Computed values

Mg at the coincidence interface of Cu(111) with C-terminated 3C-SiC(-1-1-1), most stable site, one solute atom per 0.72 nm², matched at 13:9 surface cells, rotated by 13.9°, SiC strained by -1.4% and -1.4% by DFT (r2SCAN) (remark: an idealized interface, with no sites tried inside the SiC) → minimum Mg-C distance from the solute 2.26 angstrom, minimum Mg-Cu distance from the solute 2.50 angstrom, minimum Mg-Si distance from the solute 2.72 angstrom, Q_Bader(Mg solute) 1.65 e, Voronoi volume of the Mg solute 11.7 Å3